Calculated properties

Within r2SCAN, calcium magnesium orthosilicate olivine is found to have a band gap temperature coefficient near 300 K at fixed lattice (r2SCAN phonons) of -0.809 meV/K.
Within r2SCAN, ordered Mg0.25Zn0.75O (Pmn21) is found to have a band gap temperature coefficient near 300 K at fixed lattice (r2SCAN phonons) of -0.429 meV/K.
Within r2SCAN, Sr2AlNbO6 (strontium aluminum niobate) (Fm-3m) is found to have a band gap temperature coefficient near 300 K at fixed lattice (r2SCAN phonons) of -0.380 meV/K.
Within r2SCAN, YI3 (R-3) is found to have a band gap temperature coefficient near 300 K at fixed lattice (r2SCAN phonons) of -0.935 meV/K.